{"formula": "Zr2Ni2GeSb", "sg": "I-42d", "xc": "DFT-PBEsol", "formation energy per atom [eV per atom]": -0.76}
{"formula": "LaScNi4", "sg": "P6/mmm", "xc": "PET-OMat-S (machine-learned potential)", "formation energy per atom [eV per atom]": -0.33}
{"formula": "Sr2LaAl2Ge4", "sg": "C2/m", "xc": "PET-OMAD-S (machine-learned potential)", "formation energy per atom [eV per atom]": -0.56}
{"formula": "FrAuI2Cl", "sg": "I4/mmm", "xc": "DFT-r2SCAN", "formation energy per atom [eV per atom]": -1.06}
{"formula": "RhCo4", "sg": "P-6m2", "xc": "DFT (LDA)", "remark": "doubtful: it includes the strain energy of another functional's geometry", "formation energy per atom [eV per atom]": 0.11}
{"formula": "TiNbMoS6", "case": "sheet", "xc": "PET-MAD-S 1.6 (machine-learned potential)", "formation energy per atom [eV per atom]": -1.16}
{"formula": "Nb2AsP", "sg": "C2", "xc": "DFT-HSE06", "formation energy per atom [eV per atom]": -1.02}
{"formula": "Bi4TeSe5", "sg": "Cm", "xc": "rVV10", "formation energy per atom [eV per atom]": -0.34}
{"formula": "SnTe2 (tin ditelluride)", "sg": "R-3m", "xc": "DFT (LDA)", "remark": "doubtful: it includes the strain energy of another functional's geometry", "formation energy per atom [eV per atom]": -0.13}
{"formula": "Ba2MgSi2O7", "sg": "P-421m", "xc": "SevenNet-0 (machine-learned potential)", "formation energy per atom [eV per atom]": -3.01}
{"formula": "Ca3Mg2NbO6", "sg": "C2", "xc": "SCAN", "remark": "doubtful: it includes the strain energy of another functional's geometry", "formation energy per atom [eV per atom]": -2.74}
{"formula": "BaIrSbO6", "sg": "P312", "xc": "MACE-MPA-0 (machine-learned potential)", "formation energy per atom [eV per atom]": -1.73}
{"formula": "RhPt2B", "sg": "Pmmn", "xc": "DFT-r2SCAN", "formation energy per atom [eV per atom]": -0.21}
{"formula": "NiAu2Sn4 intermetallic", "sg": "C2/m", "xc": "DFT-HSE06", "remark": "doubtful: it includes the strain energy of another functional's geometry", "formation energy per atom [eV per atom]": -0.16}
{"formula": "Ba2WO5 (barium tungsten oxide)", "sg": "Pnma", "xc": "r2SCAN+D3(BJ)", "formation energy per atom [eV per atom]": -2.99}
{"formula": "Ba2CuN2 (barium copper nitride)", "sg": "I4/mmm", "xc": "DFT-PBEsol", "formation energy per atom [eV per atom]": -0.41}